First-principles data

According to PBE, TiN on 2.1 nm HfO2 and 0.4 nm SiO2, cap plane with 2 Al and 1 Zr, oxygen plane with 3 vacant, contact plane with 4 vacant has a VGS(th) of 0.540 V, a log₁₀ of the gate current density Jg of -4.76 A/cm², a channel carrier density ns of 2.89 10¹²/cm², a Φm,eff of 4.73 eV and an ideal work of separation of 7.10 J/m².